[r2SCAN] PbSb2Te4, isolated sheet: mh* (harmonic average over directions) = 0.256 m_0
[PBE] AsSSe2Tl3 (Cm), uniaxial [001] strain of -1.6%: mh* (harmonic average over directions) = 0.456 m_0, ΔE vs. the undeformed cell = 0.437 meV/atom, uniaxial stress (+ tensile, − compressive) = -0.250 GPa
[PBE] CuH2NaS2 (Pccm) (remark: doubtful): mh* (harmonic average over directions) = 1.538 m_0
[PBEsol] GeI3Na (P21/m) (remark: doubtful: it relaxed to a cell whose proportions differ from the given one's by over 8%): mh* (harmonic average over directions) = 0.613 m_0
[PBEsol] ordered Al0.5In0.5GaO3 (P-3m1): mh* (harmonic average over directions) = 1.638 m_0, shear modulus (VRH average) = 75.41 GPa, Young's modulus (Voigt–Reuss–Hill average) = 200.8 GPa, C11 = 295.9 GPa, C12 = 191.6 GPa
[PBE+D3(BJ)] 2H-S2Sn, -0.8% (0001) biaxial strain: mh* (harmonic average over directions) = 0.904 m_0, ΔE vs. the undeformed cell = 1.348 meV/atom, average in-plane stress (tensile positive) = -1.212 GPa
[r2SCAN] CsRbSiBrI5 (Imm2), +2.4% biaxial strain in the (001) plane, other dimensions held (remark: doubtful): mh* (harmonic average over directions) = 1.037 m_0
[AM05] AlO4ScZn (R3m), -3% (0001) biaxial strain (remark: doubtful): mh* (harmonic average over directions) = 1.821 m_0